We ran DFT-HSE06 on a near-interfacial germanium vacancy in a SiO$_2$/Si$_{0.75}$Ge$_{0.25}$ heterostructure ((001) orientation, Si$_{0.75}$Ge$_{0.25}$ strained to match Si) (at a depth of 2.1 Å in the Si$_{0.75}$Ge$_{0.25}$ from interface 1, with 1 Ge + 3 Si as nearest neighbors) (remark: one site in one model; one charge is only metastable; the defect moves or rebonds away from this site; includes a wider rearrangement of the stack; this method missed its lab check) and found that its E$_t$ − E$_v$ (+1/0), Si$_{0.75}$Ge$_{0.25}$ is -0.23 eV, its E$_c$ − E(+1/0), Si$_{0.75}$Ge$_{0.25}$ is 1.14 eV, its Fermi level above the amorphous SiO$_2$ VBM at which charge states +1 and 0 have equal formation energy is 3.51 eV and its thermodynamic transition level (+1/0), energy below the conduction band minimum of amorphous SiO$_2$ is 3.96 eV.